Computed values

[transition-state theory on optB88-vdW//r2SCAN+rVV10] a-HfO2 with an OH site density of 6.7 sites/nm², tetrakis(dimethylamido)hafnium adsorbed on a full inhibitor layer of pinacolborane (bound by HBpin + H* → BC6H12O2* + H2; 3.3 per nm²), less one molecule per cell,, 1.19 nm² cell (remark: not checked against measurements; one patch of a glass that a learned potential made; with estimated vibrations): Arrhenius parameter E_a of molecular desorption at 250 °C = 1.19 eV, 150 °C rate constant for desorption as the intact molecule, as log10(k/s⁻¹) = 5.0, 250 °C rate constant for desorption as the intact molecule, as log10(k/s⁻¹) = 7.7, 350 °C rate constant for desorption as the intact molecule, as log10(k/s⁻¹) = 9.5